Compound; Space group; Case; Functional; Remark; top zone-centre optical mode [cm^-1]
ZrHfWO6; P312; -; r2SCAN; "doubtful: the cells may be in different spin or electronic states, so their differences needn't come from the stated change; without LO-TO splitting"; 651
ZnCd2Te3; P3m1; +1% equibiaxial strain in (0001), other strain components zero; Stillinger-Weber (force field); without LO-TO splitting; 257
In2GeBr2I2; C2/m; on the lattice of In2SnBr2I2; r2SCAN; without LO-TO splitting; 124
Zn2AgCu; Fm-3m; -; HISS; without LO-TO splitting; 175